Computed values

Crystal & Space group & System & Theory & Remark & Formation energy E_f [eV] \\
\hline
Mg15Si & P-6m2 & neutral Mg monovacancy (VMg) (site 2 of 5), silicon-rich, 48 atoms/cell & optB88-vdW & doubtful: it includes the strain energy of another functional's geometry & 0.66 \\
MgTiPd14 & P4/mmm & neutral O interstitial, 32-atom cell, from the pure elements & DFT-PBEsol & - & -0.60 \\
CdZn2Se3 & I-4m2 & neutral interstitial Zn (Zn_i), relative to the pure elements, supercell of 30 atoms & PET-MAD-S 1.6 (machine-learned potential) & - & 2.41 \\
Ba2PtCuSb2 & P-6m2 & neutral Sb monovacancy (VSb) (next to 3 Cu), relative to the pure elements, supercell of 24 atoms & r²SCAN+SOC & doubtful: it includes the strain energy of another functional's geometry & 3.16 \\
La3AgAl3Ge2 & P31m & neutral interstitial Al (Al_i), relative to the pure elements, supercell of 27 atoms & DFT (LDA) & doubtful: it includes the strain energy of another functional's geometry & 1.86 \\
TaPd6Te & P4/mmm & neutral Pd antisite on the Te site (PdTe), relative to the pure elements, supercell of 32 atoms & DFT-r2SCAN & - & 0.16 \\
ordered In0.125Ga0.5Al0.375N & Cm & neutral Al antisite on the Ga site (AlGa) (site 4 of 4), relative to the pure elements, supercell of 32 atoms & DFT (LDA) & doubtful: it includes the strain energy of another functional's geometry & -1.89 \\
Y2Sc2In3N7 & C2/m & neutral Y monovacancy (VY), relative to the pure elements, supercell of 42 atoms & r²SCAN+rVV10 & - & 9.02 \\